| compound | system | functional | remark | result |
|---|---|---|---|---|
| SiHCl2(ads) → SiHCl(ads) + Cl(ads) on the Mo(110) surface | - | RPBE//rev-vdW-DF2 | not checked against measurements | ΔE_rxn (species adsorbed separately) -1.01 eV |
| Si44N62H26 model of a-SiN:H with 20% hydrogen content | reaction Si-H + H2 → Si-H + H2 of one molecule with one Si-H bond, at one 1.47 Å bond picked for a low product, with the attacked Si bonded to 1 H and 3 N, and the leaving H to 1 Si | r²SCAN on r²SCAN+rVV10 geometries | the same calculation in r2SCAN+rVV10 missed its lab check on reaction energies; the glass is a bond-switching model; an exchange, so it measures only a rearrangement of the glass | reaction energy E_rxn (w.r.t. the isolated molecule and bare glass, by-product outgassed, negative if downhill) 0.00 eV |
| a-Si3N4 with an areal density of 4.3 per nm² for NH2 and 4.3 per nm² for NH | reaction [C2H3O2]* + MoO2(acac)2 → acac* + [C2H3O2]MoO2(acac) (MoO2(acac)2 = bis(acetylacetonato)dioxomolybdenum) at a full inhibitor layer of acetic acid (bound by AcOH + NH2* → C2H3O2* + NH3; 4.3 per nm²), 1.16 nm² cell | HSE06-D3(BJ)//r²SCAN+rVV10 | not checked against measurements; its edge-sharing tetrahedra may be unusually reactive; one patch of a glass that a learned potential made; the slab has a lower form | reaction energy with the products still adsorbed, referenced to the separated reactants 1.30 eV; E(separated products) − E(separated reactants) 0.67 eV |
| surface step CH2* + O* → CH* + OH* on the (111) face of copper | - | r²SCAN+rVV10//rev-vdW-DF2 | not checked against measurements | ΔE_rxn (species adsorbed separately) -0.14 eV |
| the reaction OH* → H* + O* on Ru(0001) precovered with 11.8 O per nm² | 1.02 nm² cell | optB88-vdW//rev-vdW-DF2 | not checked against measurements | ΔE_rxn (species adsorbed separately) 0.49 eV |
| H-terminated Si(001)-(2×1) except at the reaction site | reaction SiH2CH3* + H* → SiH2* + CH4(g) (elimination from an adsorbed fragment; the group's CH3 leaves with the other site's H) at neighbouring atoms of two dimers in one row (Si-SiH2CH3 and Si-H), 2.36 nm² cell | r²SCAN+rVV10 | not checked against measurements; the path's product lies well above the lowest | reaction energy ΔEr to the isolated products 2.59 eV; reaction energy with products still adsorbed 2.46 eV; desorption energy of the gaseous product 0.13 eV |
| surface reaction CH3NCC(CH2)O(a) → CH3NC(a) + CH2CO(a) over Ni-terminated Ni2Si(100) (δ phase, axes b < a < c) | - | RPBE//rev-vdW-DF2 | not checked against measurements | ΔE_rxn (species adsorbed separately) -0.29 eV |
| α-cristobalite SiO2(101) with 4.9 single silanols per nm² | reaction O-H* + MoOCl4 → O-MoCl4(OH)*, 1.63 nm² cell | HSE06-D3(BJ)//r²SCAN+rVV10 | not checked against measurements | reaction energy with the products still adsorbed, referenced to the separated reactants -0.36 eV |
| clean W(110) | reaction C2H5S* → C2H5* + S* at a full inhibitor layer of ethanethiol (bound by EtSH → C2H5S* + ½ H2; 6.1 per nm²), 1.48 nm² cell | rev-vdW-DF2//r²SCAN+rVV10 | r2SCAN+rVV10 missed its lab check on layers' densities and losses; other bonds change too; the products may lie far above their lowest places | ΔEr (products adsorbed on the surface) -0.27 eV |
| Ta(CH3O)(NH)* decomposition to Ta(CH3O)* and NH* over the N-terminated (10-11) facet of epsilon-TaN | - | optB88-vdW//rev-vdW-DF2 | this method puts whole depositions too far uphill | ΔE_rxn (species adsorbed separately) 0.23 eV |
| the reaction Al(CH3CH(CH2)CH3)(Cp)* → Al(CH3CH(CH2)CH3)* + (Cp)* on Al/Sc-terminated Al3Sc(111) | - | optB88-vdW//rev-vdW-DF2 | this method puts whole depositions too far uphill | ΔE_rxn (species adsorbed separately) -0.90 eV |
| surface reaction RhHF5* + H* ⟶ RhF5* + H2* on the Al/Rh-terminated RhAl(110) slab | - | rev-vdW-DF2 | this method puts whole depositions too far uphill; the surface itself rearranges | ΔE_rxn (species adsorbed separately) -1.20 eV |
| hydrogen-passivated silicon (110) surface outside the reaction site | reaction Cl* + H* → HCl(g) (recombinative desorption) at two bonded surface atoms (Si-Cl and Ge-H), 1.25 nm² cell | HSE06-D3(BJ)//r²SCAN+rVV10 with a CCSD(T) cluster correction | not checked against measurements | reaction energy ΔEr to the isolated products 2.69 eV; reaction energy with products still adsorbed 2.43 eV; desorption energy of the gaseous product 0.26 eV |
| SiH3OCH(CH3)2_ads → SiH2OCH(CH3)2_ads + H_ads on silicon-terminated TiSi2(111) with the C54 structure | - | optB88-vdW//rev-vdW-DF2 | not checked against measurements | ΔE_rxn (species adsorbed separately) -0.48 eV |
| dissociation of Rh(acac)(CO)* into Rh(CO)* and acac* on the Rh(111) surface | acac: acetylacetonate | optB88-vdW//rev-vdW-DF2 | this method puts whole depositions too far uphill | ΔE_rxn (species adsorbed separately) 0.56 eV |
| Al(N(CH3)2)(acac)* decomposition to Al(N(CH3)2)* + acac* over NiAl(110) (Al/Ni-terminated) | acac: acetylacetonate | RPBE//rev-vdW-DF2 | this method puts whole depositions too far uphill | ΔE_rxn (species adsorbed separately) 1.20 eV |
| a-HfO2 (6.7 OH/nm²) | reaction PH3 → PH2* + H* (with the H going to the surface's O), 1.19 nm² cell | optB88-vdW//r²SCAN+rVV10 | not checked against measurements; one patch of a glass that a learned potential made; other bonds change too | E(adsorbed products) − E(separated reactants), with the surface annealed 0.11 eV |
| CH3N(CH)CH2(ads) → CH3N(C)CH2(ads) + H(ads) on the Ir(111) surface | - | rev-vdW-DF2 | not checked against measurements | ΔE_rxn (species adsorbed separately) 0.06 eV |
| surface step TiHI3* + H* ⟶ TiI3* + H2* on Al3Ti(110) terminated by Al | - | r²SCAN+rVV10//rev-vdW-DF2 | this method puts whole depositions too far uphill | ΔE_rxn (species adsorbed separately) 0.51 eV |
| otherwise clean Si(001)-(2×1) with one subsurface P atom directly below the reaction site | reaction H* + H* → H2(g) (recombinative desorption) at neighbouring atoms of two dimers in one row (Si-H and Si-H), 2.36 nm² cell | rev-vdW-DF2//r²SCAN+rVV10 | not checked against measurements; a bare dimer is flat rather than buckled in some state | reaction energy ΔEr to the isolated products 1.75 eV; reaction energy with products still adsorbed 2.25 eV |
| H-covered 4H-SiC(0001) | reaction SiH2(g) + H* → SiH3* (insertion in a surface bond) at a surface Si atom, 0.98 nm² cell | RPBE//r²SCAN+rVV10 | not checked against measurements; a structure isn't fully relaxed | reaction energy ΔE, separated reactants → product -0.31 eV |
| amorphous Si2N2O | reaction Si-N + HBr → Si-Br + H-N of one molecule with one Si-N bond, at one 1.76 Å bond picked as typical, with the attacked Si bonded to 1 O and 3 N, and the leaving N to 3 Si at angles of 134° and 139° to the bond | r²SCAN+rVV10 | this method missed its lab check on reaction energies; a learned potential made the glass; the molecule splits at another bond first | net reaction energy E_rxn (reference: molecule in vacuum and empty glass matrix, negative values favorable) 1.97 eV |
| Mo(NH3)Cl2_ads → MoCl2_ads + NH3_ads on Mo2N(001) (β phase, Mo/N surface termination) | - | r²SCAN+rVV10//rev-vdW-DF2 | this method puts whole depositions too far uphill; the program warned about an electronic state | ΔE_rxn (species adsorbed separately) 0.07 eV |
| the reaction Ni(EtCp)2* → Ni(cyclo[C(CHCH3)CHCHCHCH])(EtCp)* + H* on Ni(111) | - | optB88-vdW//rev-vdW-DF2 | this method puts whole depositions too far uphill | ΔE_rxn (species adsorbed separately) -1.50 eV |